formula  symmetry  case  functional  remark  result
rhombohedral Nb2CSe2  R-3m, No. 166  -  HSE12s  -  calculated band gap 0.0 eV
trigonal Pd2AuSbSn  P3m1, No. 156  -  DFT (PBEsol)  -  volume 19 Å³/atom
hexagonal PtAg  P63/mmc, No. 194  -  DFT (PBEsol)  -  volume 16 Å³/atom
Pd3In  Pm-3m  +1.6% uniaxial strain along [110]  SevenNet-0 (machine-learned potential)  without LO-TO splitting  top optical phonon 167 cm-1
tetragonal PtNi4Al5  P4/mmm, No. 123  -  DFT (r2SCAN)  -  volume 12 Å³/atom
Ta5Ru  Cmmm  +4.5% uniaxial strain along [100], other dimensions held  HISS  -  density of states within about 0.2 eV of the Fermi level 0.705 states/eV per atom; energy relative to the unstrained cell 34.70 meV/atom; uniaxial stress, positive in tension 13.65 GPa
cubic CrFeCoSn  F-43m, No. 216  -  PBEsol+DMFT  -  largest lasting moment of a d shell in the paramagnet 3.300 μB; largest instantaneous moment of a d shell 3.601 μB
Ti2N2S  I4/mmm  -  hybrid DFT (HSE06)  doubtful  mean electron mass 0.29 m_e
ZnPdAu6  I4/mmm  -  hybrid DFT (HSE06)  -  energy of formation -0.2 eV/atom
monoclinic K2SrCd2S4  C2/m, No. 12  -  hybrid DFT (HSE06)  -  density 3.417 g/cm³; mean distance to the nearest neighbour 2.748 Å; lattice constant a 16.18 Å; lattice constant b 4.229 Å; lattice constant c 7.875 Å; β of the conventional cell 110.6 °
WRe2O8  P-3m1  -  rVV10  -  lowest optical phonon at the zone centre (negative if imaginary) 59.00 cm⁻¹
hexagonal KTlO2  P63/mmc, No. 194  in the KInO2 lattice  AK13  -  mean electronic relative permittivity 4.067; long-wavelength refractive index (mean over directions) 2.017
SbNO  Cc  +1% biaxial strain in the (001) plane, other dimensions held  DFT (r2SCAN)  -  mean distance to the nearest neighbour 1.931 Å; shortest distance from Sb to its first shell of neighbours 1.927 Å; longest distance from Sb to its first shell of neighbours 1.942 Å
monoclinic TeSe5  C2, No. 5  -  PET-OMAD-S (machine-learned potential)  -  bulk modulus 29 GPa
tetragonal Y3Zn2In  P4/mmm, No. 123  -  DFT (r2SCAN)  -  density of states within about 0.4 eV of the Fermi level 0.661 states/eV per atom
In3AlAs2Sb2  P3m1  +2% uniaxial strain along [0001]  DFT (PBEsol)  -  lowest optical phonon at the zone centre (negative if imaginary) 27.78 cm⁻¹
orthorhombic Mo3AlGa2Sb3  Fmm2, No. 42  (100) plane strained biaxially by -2.4%  WC  -  density of states within about 0.2 eV of the Fermi level 0.129 states/eV per atom
trigonal CsGeAs  P3m1, No. 156  -  DFT (PBEsol)  -  elastic constant C33 49.07 GPa; elastic constant C44 23.72 GPa; Poisson's ratio (Hill average) 0.263; longitudinal speed of sound in a polycrystal 3.336 km/s; transverse speed of sound in a polycrystal 1.891 km/s; elastic Debye temperature 201.3 K
cubic ZrSi5N8  F-43m, No. 216  -  DFT (PBEsol)  -  static permittivity 16
rhombohedral BeZn4S3Te2  R3m, No. 160  +2% (10-10) biaxial strain, out-of-plane dimension fixed  DFT (r2SCAN)  -  energy relative to the unstrained cell 8.132 meV/atom; mean in-plane stress, positive in tension 2.815 GPa
monoclinic BaHfBi2O8  C2/m, No. 12  -  r²SCAN+D3(BJ)-ATM  -  energy of formation -1.9 eV/atom
rhombohedral ordered CdS0.5Se0.5  R3m, No. 160  -  DFT (r2SCAN)  without LO-TO splitting  top optical phonon 262 cm-1
tetragonal Ga3Al4Sb7  I-4m2, No. 119  -  PET-MAD-S 1.6+D3(BJ) (machine-learned potential)  -  volume 29 Å³/atom
monoclinic Mg2Pd3Sb  C2/m, No. 12  -  DFT (PBEsol)  -  density of states within about 0.4 eV of the Fermi level 0.349 states/eV per atom